DFT results

MnPdNiGa in I-4m2, No. 119; PBEsol; C12: 155.6 GPa; C13: 150.1 GPa; C33: 237.0 GPa; C44: 86.25 GPa; maximum local spin moment: 3.500 Bohr magnetons; VRH Poisson's ratio: 0.341
VCoPtPd in I-4m2, No. 119; PBEsol (remark: doubtful); C12: 228.3 GPa; C13: 180.1 GPa; C33: 346.2 GPa; C44: 144.4 GPa; maximum local spin moment: 1.077 Bohr magnetons; VRH Poisson's ratio: 0.325